Simulation summary

At the DFT (PBE) level, ordered AlP0.25As0.75 (Cm) (remark: without LO-TO splitting) shows a highest zone-center phonon frequency of 402 cm-1.